Calculated properties

Crystal & System & Functional & Remark & Result \\
\hline
gaseous N2O⁻ & doublet, anion of: nitrous oxide & ωB97X-D3(BJ) & the ion is at best metastable & harmonic wavenumber of normal mode 1 of 3 in order of increasing frequency 631 cm-1; harmonic wavenumber of normal mode 2 of 3 in order of increasing frequency 1031 cm-1; harmonic wavenumber of normal mode 3 of 3 in order of increasing frequency 1748 cm-1 \\
monoclinic HfO₂ & N substituting for O neighboring Sc substituting for Hf, charge +1, at a 3-fold site of O, C1 symmetry, local vibrational mode: the only one, mainly a stretch of O-N & RPBE at r2SCAN's lattice & its lab check passed, but had no case like this & wave number within the harmonic approximation 953 cm-1 \\